Calculated properties

r2SCAN, initial state alone run on ordered Sc₂Se₀.₅S₂.₅ (C2/m), element: S finished: mean initial-state estimate of the S 2p3/2 binding energy = 159.60 eV, range of the initial-state estimates of S 2p3/2 over the sites = 0.99 eV